First-principles data

1. FeAlP₂S₆, sheet: vdW-DF2 (remark: doubtful: the cell and its end members may not have kept one structure) alloy formation energy referenced to the corresponding FePS$_3$ and AlPS$_3$ sheets -23.34 meV atom⁻¹